First-principles data

orthorhombic BaBi(SeO3)2Cl in Cmc21; DFT (r2SCAN); mean Bader basin volume (Ba): 23.8 Å³; mean Bader basin volume (Bi): 18.8 Å³; mean Bader basin volume (Se): 14.1 Å³; mean Bader basin volume (Cl): 30.0 Å³; mean Bader basin volume (O): 14.0 Å³
Cs2RbInP2 in Ibam; r²SCAN+rVV10; energy above hull: 0.0 meV/atom; cohesive energy: 2.57 eV/atom; density: 4.15 g/cm³
monoclinic Ta2V4Si3C3 in C2/c; DFT (r2SCAN); electrons per atom (filled shells, C 2p): 3.3; band centre from the Fermi level (filled shells, C 2p): -4.90 eV
orthorhombic LiPbBrCl2 in Cmcm; r²SCAN+rVV10; computed least direct gap with spin-orbit coupling: 3.45 eV